[DFT (PBEsol)] FrRb2NbTe4 (No. 121): volume = 44 A^3/atom
[HSE06+D3] Ge2H4O2SSe (No. 7), at 4 GPa: volume = 13 A^3/atom
[MACE-MPA-0 (machine-learned potential)] Ti7Pb4 (R-3m): volume = 20 A^3/atom
[DFT-LDA] CN (No. 58), at 4 GPa: volume = 6 A^3/atom
[r2SCAN+D3(BJ)] sodium hydrogen selenide (NaHSe) (No. 12): volume = 23 A^3/atom
[SevenNet-0 (machine-learned potential)] FeRhPtNi (No. 47): volume = 13 A^3/atom
[PET-MAD-S 1.6 (machine-learned potential)] CdScAlSe2Te2 (No. 5): volume = 31 A^3/atom
[r2SCAN+rVV10] B2PN (No. 6): volume = 13 A^3/atom
[PET-OMat-S (machine-learned potential)] Mg4RhPd2Ag (No. 166): volume = 16 A^3/atom
[SevenNet-l3i5 (machine-learned potential)] Na2Li2RhO4 (No. 12): volume = 11 A^3/atom
[PET-OMat-S+D3(BJ) (machine-learned potential)] C10H15N3S8 (No. 1): volume = 12 A^3/atom
[DFT (r2SCAN)] Cs2SCl2Br4 (I4/mmm): volume = 33 A^3/atom